First-principles data

CsFeCrCl$_6$ in C2 by HSE06 -> sizes of the largest moments within atomic spheres (Fe) 3.61 μB, sizes of the largest moments within atomic spheres (Cr) 2.77 μB
CuMg$_2$WO$_6$ in P2$_1$/c by HSE06 -> sizes of the largest moments within atomic spheres (Cu) 0.73 μB
Co$_2$P$_2$O$_7$ in P$\bar{1}$ by HSE06 -> sizes of the largest moments within atomic spheres (Co) 2.64 μB
VWO$_4$ in I4$_1$md by HSE06 -> sizes of the largest moments within atomic spheres (V) 1.57 μB, sizes of the largest moments within atomic spheres (W) 0.47 μB
Li$_2$Co$_3$O$_6$ in Cc by HSE06 -> sizes of the largest moments within atomic spheres (Co) 1.02 μB
RbPtWO$_6$ in Imma by HSE06 -> sizes of the largest moments within atomic spheres (O) 0.55 μB, sizes of the largest moments within atomic spheres (Pt) 0.33 μB
Fr$_2$TlFeF$_6$ in Fm$\bar{3}$m by HSE06 -> sizes of the largest moments within atomic spheres (Fe) 4.12 μB
La$_2$NiSnO$_6$ in P2$_1$/c by HSE06 -> sizes of the largest moments within atomic spheres (Ni) 1.72 μB